First-principles data

Ti4PbCaBa2O12 in I4/mmm
functional: DFT-PBEsol
remark: doubtful: the cell and its end members may not have kept one structure
energy of mixing from BaCaTi2O6 and BaPbTi2O6 in the P4/mmm structure: 1.960 meV/atom